DFT results

P21/c monoclinic HfO₂ with cation-site V (12.5%) and anion-site N (6.25%), zero external stress, random alloy modelled by one Hf₂₈V₄O₆₀N₄ SQS by r²SCAN+rVV10 → mean Bader charge of Hf 2.72 e
polar orthorhombic (Pca21) HfO₂ with Ti on 6.25% of the cation sites, (001) film, +2% biaxial strain, one Hf₃₀Ti₂O₆₄ SQS by r²SCAN+rVV10 → mean Bader charge of Hf 2.73 e